O added to a Si dangling bond backed by two C and one N, near the interface between nitrided SiO2 and the (11-20) face of 4H-SiC (0.7 Å on the 4H-SiC side of interface 2) was studied in r2SCAN (remark: one site in one model; the site was built around H, so may be tight; a lower structure may be missing; not checked against measurements), where its energy gain on capture of a free O atom (positive if bound) without change of the charge state 0 equals 5.01 eV, its energy gain on capture of a free O atom (positive if bound) without change of the charge state -1 equals 7.05 eV, its binding energy with respect to free atomic oxygen (positive when bound) for EF at the valence band edge of 4H-SiC equals 4.08 eV, its energy cost of removing the bound O as a free atom with EF at mid-gap of 4H-SiC equals 5.98 eV and its BE w.r.t. free O atom (positive = bound, EF at 4H-SiC CB edge) equals 7.05 eV.